When LaTlS2 (space group Imma, orthorhombic) is calculated with PBEsol, the mean atomic volume is 27.0 A^3/atom.
We ran r2SCAN on Ga2CrTeO8 (space group Cmmm, orthorhombic) and found that its computed bandgap energy is 0.28 eV.
We ran TM on TaNbB3 (space group Amm2) (+1.5% uniaxial strain along [010]) and found that its electronic density of states near the Fermi level (within about 0.2 eV) is 0.270 states/eV per atom.
When Bi4As2Se3 (space group P-3m1, trigonal) (+1.5% uniaxial deformation along [1-100], cell otherwise fixed) is calculated with r2SCAN+D3(BJ), the computed bandgap energy is 0.51 eV.
We ran LDA on AlBPSb (space group Pm) and found that its computed bandgap energy is 0.00 eV.
When VPtAl (space group P63/mmc, hexagonal) (↑↓↑↓ spin stacking of (0001) planes) is calculated with PBEsol (remark: doubtful), the maximum site-projected spin moment is 1.337 Bohr magnetons.
When Ca5Cd4Al (space group P4/mmm, tetragonal) is calculated with PBEsol, the lowest q = 0 optical phonon frequency ν_opt (minus sign if imaginary) is 46.74 cm⁻¹.
When CsRbPb2Br6 (space group P4/mmm, tetragonal) is calculated with MACE-MPA-0+D3(BJ) (machine-learned potential) (remark: without LO-TO splitting), the highest Γ-point phonon frequency is 182 cm⁻¹.
We ran AM05 on Co3PtAl2 (space group Cm) and found that its computed bandgap energy is 0.00 eV.
When C12H10Cl2HgN2O4 (space group P-1, triclinic) (-1.5% biaxial strain parallel to (001)) is calculated with LDA (remark: doubtful), the hole effective mass (harmonic mean over directions) is 2.864 m_0.
When Ta9Ir (space group C2/m, monoclinic) (uniaxially strained by +2% along [010]) is calculated with LDA, the electronic density of states near the Fermi level (within about 0.2 eV) is 0.914 states/eV per atom.
When lithium nitrate (LiNO3) (space group R-3c, rhombohedral) (uniaxially strained by +1.5% along [1-100]) is calculated with HSE06@PBE, the computed Eg (direct) is 5.574 eV.